Computed values

We ran r2SCAN on Rb2PdPtO4 (Amm2) (+2.4% biaxial strain in the (100) plane) and found that its longest distance from O to its first shell of neighbours is 1.972 Å and its strain normal to the (100) plane is -0.537 %.

We ran r2SCAN on Cd5HgSTe5 (Pmm2) and found that its hole mass (harmonic mean over directions) is 0.183 m_e.